crystal & space group & theory & result \\
\hline
ZnBeO2(100) surface & Pna2_1 & r2SCAN & E_vac − E_VBM 6.42 eV \\
Sc3Te2Se & C2/m & r2SCAN & volume 23.8 Å3/atom \\
Fe2Co3Si & P-3m1 & r2SCAN & net spin moment 1.82 μ_B/atom \\
Lu4Hf3O12 & P-1 & r2SCAN & r2SCAN high-frequency relative permittivity 4.18 \\
P4S3 (phosphorus sesquisulfide) & Pnma & r²SCAN+D4 & theoretical band gap 2.41 eV \\
La2Pt3Si5 & Ibam & r2SCAN & G 71 GPa; elastic modulus 183 GPa \\
LaZnSn & P6_3/mmc & r²SCAN, for the best-conducting or the mean polarisation & photon energy at which the interband ε2 reaches 1 for the best-conducting or the mean polarization 0.53 eV \\
beta-aluminum titanate & - & DD-RSH-CAM & theoretical DD-RSH-CAM minimum direct gap minus fundamental gap 0.24 eV \\